Computed values

At the PBEsol level, the (100) surface of Al5P3As2 (C2) (8.8 Å film) shows an E_vac − E_CBM of 4.72 eV.

According to OFR2, monoclinic W3Ta2Si10 (C2/m) has a DOS within ~0.4 eV of E_F of 0.231 states/eV per atom.

At the HSE06 level, Ag substituting for Zn (site 1 of 3) in Mg2Zn5O7 (C2/m) (1 in 15) shows a substitution energy E_sub of 4.11 eV.

At the PBEsol level, Bi on the Co site in B2 CoTi (1/16 substitution) shows a substitution energy E_sub of 2.44 eV.